At the DFT-r2SCAN level, Sr2MgPd3Al4 in P-4m2 shows a minimum palladium–aluminum bond distance d_min of 2.56 Å, a minimum magnesium–aluminum bond distance d_min of 2.71 Å and a minimum strontium–aluminum bond distance d_min of 3.31 Å.
At the DFT-r2SCAN level, Sr2Cu4AlSi3 in P-4m2, #115 shows a minimum copper–silicon bond distance d_min of 2.42 Å, a minimum copper–aluminum bond distance d_min of 2.48 Å and a minimum strontium–silicon bond distance d_min of 3.17 Å.
According to DFT-r2SCAN, rhombohedral lead metaniobate in R3m, #160 has a minimum niobium–oxygen bond distance d_min of 1.83 Å and a minimum lead–oxygen bond distance d_min of 2.29 Å.
According to DFT-r2SCAN, Ag3Au2Zn8 in R-3m, #166 has a minimum gold–zinc bond distance d_min of 2.48 Å, a NN Zn–Zn separation of 2.48 Å, a minimum silver–zinc bond distance d_min of 2.64 Å and a minimum silver–gold bond distance d_min of 2.99 Å.